Calculated properties

| crystal | symmetry | functional | result | measured |
|---|---|---|---|---|
| C16H16NOP | P21 | r2SCAN+rVV10 | electron DOS effective mass 13 m₀; effective density of states in the conduction band at room temperature 1.2e+21 cm^-3; energy distance from the lowest conduction band to the next 0.00 eV; effective mass of holes 24 m₀; hole DOS mass m_dh 14 m₀; N_v at room temperature 1.3e+21 cm^-3 | - |
| BaAu2SnS4 | I222 | r2SCAN+rVV10 | ratio of bulk to shear moduli (K/G) 3.00; longitudinal sound velocity 2.86 km/s; shear wave velocity 1.38 km/s; average elastic wave velocity v_m 1.55 km/s; Debye temperature 155 K; minimum lattice thermal conductivity 0.36 W/m·K | - |
| hexagonal AlHf4N3 | P6_3/mmc | r2SCAN | density of states at the Fermi level with spin-orbit coupling 0.23 per eV per atom; cohesive energy with SOC 6.79 eV atom⁻¹ | - |
| tetragonal V4Ru5In | P4/mmm | r2SCAN | shortest V–Ru bond length 2.50 Å; shortest Ru–In bond length 2.88 Å | - |
| MgAg4Ga2 | Fddd | r2SCAN | main component V_zz of the EFG tensor at Ga 6.10 ×10²¹ V/m²; EFG asymmetry (Ga) 0.47; modulus of the gallium nuclear quadrupole coupling e²Qq/h 25.2 MHz; max. NQR freq. (Ga) 13.1 MHz | - |
| monoclinic yttrium sulfide | P2_1/m | r2SCAN | shear elastic modulus 33.0 GPa; Young's modulus E 86.4 GPa; Poisson's ratio σ 0.31; volumetric mass density 3.91 g/cm³; bulk modulus (K) 75.3 GPa; A^U 0.61 | Y2S3 (δ, P21/m): density 3.87 g/cm³ |
| tetragonal Ce4AmO10 | I4/mmm | r2SCAN | ΔE_f -3.6 eV atom⁻¹ | - |
| PrCo4B | P6/mmm | r2SCAN | ρλ product along the least favorable axis 20.3 ×10⁻¹⁶ Ω m²; degree of transport spin polarisation 36 % | - |